First-principles data

Task: estimate the G0W0@ωB97X-D3(BJ)//ωB97X-D3(BJ) result for gaseous InBr3(OMe2) (name: tribromo(dimethyl ether)indium) (remark: not checked against measurements).
Answer: BE of occupied level 20 (levels counted from the highest, degeneracies grouped) 33.7 eV

Task: estimate the G0W0@ωB97X-D3(BJ)//ωB97X-D3(BJ) result for gaseous Al(C5Me5)Me2 (name: dimethyl(pentamethylcyclopentadienyl)aluminium) (remark: not checked against measurements).
Answer: BE of occupied level 20 (levels counted from the highest, degeneracies grouped) 23.0 eV, BE of occupied level 21 (levels counted from the highest, degeneracies grouped) 24.4 eV and BE of occupied level 22 (levels counted from the highest, degeneracies grouped) 27.2 eV

Task: estimate the G0W0@ωB97X-D3(BJ)//ωB97X-D3(BJ) result for gaseous AlCl2(dmp) (name: dichloro(3-dimethylaminopropyl)aluminium) (remark: not checked against measurements).
Answer: BE of occupied level 20 (levels counted from the highest, degeneracies grouped) 22.7 eV, BE of occupied level 21 (levels counted from the highest, degeneracies grouped) 23.9 eV, BE of occupied level 22 (levels counted from the highest, degeneracies grouped) 24.0 eV, BE of occupied level 23 (levels counted from the highest, degeneracies grouped) 24.1 eV, BE of occupied level 24 (levels counted from the highest, degeneracies grouped) 25.2 eV and BE of occupied level 25 (levels counted from the highest, degeneracies grouped) 30.1 eV

Q: What does G0W0@ωB97X-D3(BJ)//ωB97X-D3(BJ) give for gaseous Ge(OH)(dmamp) (name: (1-dimethylamino-2-methyl-2-propoxo)(hydroxo)germanium) (remark: not checked against measurements)?
A: The BE of occupied level 20 (levels counted from the highest, degeneracies grouped) is 20.5 eV, the BE of occupied level 21 (levels counted from the highest, degeneracies grouped) is 22.1 eV, the BE of occupied level 22 (levels counted from the highest, degeneracies grouped) is 23.0 eV, the BE of occupied level 23 (levels counted from the highest, degeneracies grouped) is 23.7 eV, the BE of occupied level 24 (levels counted from the highest, degeneracies grouped) is 24.5 eV and the BE of occupied level 25 (levels counted from the highest, degeneracies grouped) is 29.1 eV.

Task: estimate the G0W0@ωB97X-D3(BJ)//ωB97X-D3(BJ) result for gaseous SnF4(NHMe2) (name: (dimethylamine)tetrafluorotin) (remark: not checked against measurements).
Answer: BE of occupied level 20 (levels counted from the highest, degeneracies grouped) 36.0 eV

Q: What does G0W0@ωB97X-D3(BJ)//ωB97X-D3(BJ) give for gaseous GaH2(hmds) (name: (bis(trimethylsilyl)amido)dihydridogallium) (remark: not checked against measurements)?
A: The BE of occupied level 20 (levels counted from the highest, degeneracies grouped) is 26.0 eV.